[PBEsol on r²SCAN geometries] Ta2AlC (P63/mmc), Cu dopant on an Al site (Cu_{Al}) (remark: not checked against measurements): solution energy of Cu relative to bulk Cu and bulk Al = 0.94 eV
[r²SCAN with HSE06 band edges] cuprite Cu2O, Zr dopant on a Cu site (Zr_{Cu}), under the most favourable growth conditions for the dopant, Δμ_Zr = -8.1 eV and Δμ_Cu = 0 eV relative to the elemental phases (remark: not checked against measurements): defect formation energy at the valence band maximum (q = +2) = 4.41 eV, defect formation energy at the valence band maximum (q = +1) = 5.06 eV, E_form (EF at midgap) = 6.08 eV
[transition-state theory on ωB97M-V//PBE0-D3(BJ)] the gas-phase reaction SbH2(NEtMe) → SbH2(NHMe) + C2H4 (remark: not checked against measurements): log10 k∞ (s⁻¹) at 200 °C = -16.4, log10 k∞ (s⁻¹) at 300 °C = -11.2, log10 k∞ (s⁻¹) at 400 °C = -7.5
[rev-vdW-DF2//r²SCAN+rVV10] H-covered InP(110) at a coverage of 12.2 H atoms/nm², starting from the clean surface, reaction 1/2 H2(g) → H(surface), lateral cell area of 1.47 nm² (remark: r2SCAN+rVV10 missed its lab check on metals; a rebuilt layer, which a real surface needn't reach): mean differential reaction energy over the range from zero to this coverage = 0.00 eV, average reaction energy from 10.9 per nm² to this coverage = 0.30 eV
[optB88-vdW//rev-vdW-DF2] bond scission of adsorbed CH3C(CH)O that gives CH3C(C)O* and H* on copper (111) (remark: the same calculation in rev-vdW-DF2 missed its lab check): barrier height from the adsorbed reactant to the transition state = 1.50 eV
[r2SCAN] Hf0.5Zr0.5O2 in the polar orthorhombic Pca2_1 structure doped with Ge at 6.25% of cation sites and containing uncompensated O vacancies at 1.56% of O sites, stress-free, one SQS (Hf15Zr15Ge2O63), homogeneous switching, polar layers become spacers and spacers become polar (remark: not checked against measurements): E_reversed − E_initial (dopants fixed in place) = 16.5 meV per formula unit, half of the polarisation reversal 2P_s along the c-axis = 42.5 μC/cm2
[PBEsol] t-Hf0.5Zr0.5O2:Ba (P42/nmc) with 6.25% Ba on the cation sublattice and 3.12% charge-compensating V_O on the O sublattice, on a (001) polar-phase template at -2% epitaxial strain, in its own energetically favored orientation, one Hf15Zr15Ba2O62 quasirandom configuration (remark: not checked against measurements; the tetragonal cell is distorted, and is tetragonal only on average): minimum pseudocubic lattice parameter = 4.932 Å, intermediate pseudocubic lattice constant = 5.180 Å, longest pseudocubic lattice constant = 5.239 Å
[PBEsol on r²SCAN geometries] orthorhombic Hf0.5Zr0.5O2 thin film between (111)-oriented TiN electrodes, with 5.6 additional oxygen atoms per square nanometer, O vacancy (3.8 Å into the orthorhombic Hf0.5Zr0.5O2 from the electrode's outer plane that the polarization points away from; nearest its centre are Zr at 1.9 Å, Hf at 2.0 Å and Zr at 2.1 Å) in a stack (remark: atoms' shifts narrowly missed their lab check; one small model of the interface; the oxide has a head-to-head domain wall): defect-induced Zr 3d BE shift in the initial-state approximation (one atom, 3.7 Å from the defect center) = 0.00 eV, defect-induced O 1s BE shift in the initial-state approximation (one atom, 3.7 Å from the defect center) = -0.01 eV